- nickel substituting for aluminum at the Σ7 (321)[-111] symmetric tilt grain boundary in CsCl-type NiAl, one antisite atom per 0.92 nm²: RPBE (remark: not checked against measurements) Rice-Wang change in the work of separation per antisite atom (negative if embrittling) (antisite atom at its most stable site on either fracture surface) 0.53 eV